Computed values

BaPbTiSnO6 (F-43m), +1.2% uniaxial strain along [001] | PET-OMAD-S (machine-learned potential) | cell volume per atom: 13 Å3/atom
Al<sub>2</sub>NP (No. 115), Pm ordered phase, 67% dissimilar pairs | r2SCAN | cell volume per atom: 15 Å3/atom
Cd<sub>2</sub>Zn<sub>3</sub>S<sub>4</sub>Se (No. 160), -3.6% isotropic strain within the (0001) plane | PBE | hole effective mass m<sub>h</sub>* harmonically averaged over directions: 0.308 m_e | E<sub>strain</sub>: 21.15 meV/atom | ⟨σ<sub>∥</sub>⟩ (tension positive): -4.187 GPa
Ba3Zr2O7 (I4/mmm) | PBEsol | computed direct gap E<sub>g</sub>,dir: 3.222 eV
GaB<sub>3</sub>N<sub>3</sub>P (No. 25) | PBE+D3(BJ) | computed direct gap E<sub>g</sub>,dir: 1.534 eV
Ru<sub>4</sub>RhCoAl<sub>6</sub> (No. 99), +2.25% isotropic strain within the (001) plane | PET-OMat-S (machine-learned potential) | E<sub>strain</sub>: 13.17 meV/atom | ⟨σ<sub>∥</sub>⟩ (tension positive): 6.953 GPa
TiSn<sub>3</sub>O<sub>6</sub> (No. 123), with the lattice vectors of TiPb<sub>3</sub>O<sub>6</sub> | PBEsol | mean nearest-neighbour distance: 2.166 angstrom | average first-shell bond length around the Sn site: 2.725 angstrom
TaVO<sub>5</sub> (No. 6), P = 3 GPa | LDA | length of lattice vector a: 3.705 angstrom | b: 3.576 angstrom | c-axis length: 6.186 angstrom | mass per unit volume: 6.393 g/cm^3 | mean nearest-neighbour distance: 1.811 angstrom | shortest O–neighbor distance in the first coordination shell: 1.679 angstrom